* the gas-phase protolysis Ti(OH)3I + H2O → Ti(OH)4 + HI: CCSD(T)//ωB97X-D3(BJ) (remark: the same calculation in ωB97M-V missed its lab check on activation energies; the saddle lies below the separated products; its basis overbinds saddles with such heavy atoms, so the barrier is probably too low) activation enthalpy ΔH‡ at 298 K for the singlet pathway from isolated reactants 16.0 kJ/mol